First-principles data

[GGA-PBE] B2CTe, Sb at the Te position (SbTe) in a sheet, 11.1% Sb (remark: doubtful): work function φ = 3.09 eV
[GGA-PBE] bct Sn (110) (I4/mmm), 10.3 Å film: work function φ = 4.09 eV [experiment: Sn (I41/amd): work function = 4.43 eV (contact potential difference)]
[rev-vdW-DF2] TaW2, (001) film, about 14 Å thick ({110} on the underlying cubic axes), with Nb for the outermost W: work function φ = 4.88 eV
[GGA-PBE] ordered Sb2S1.5Te1.5, Cl at the S position (ClS) (5-fold site) in a sheet, 1 in 6 (remark: doubtful): work function φ = 4.13 eV
[GGA-PBE] Nb4AlTe8 (001) (F-43m), 5.6 Å film: work function φ = 4.78 eV
[GGA-PBE] AgCuNiSn (F-43m), (110) surface, 8.9 Å film: work function φ = 4.35 eV
[DFT-LDA] Ru (0001), 4.3 Å film: work function φ = 5.38 eV [experiment: work function = 5.52 eV (single crystal, (0001) face, photoemission)]
[DFT-LDA] ordered MoAs0.5P0.5 (010) (Pmc2_1), 12.8 Å film: work function φ = 3.84 eV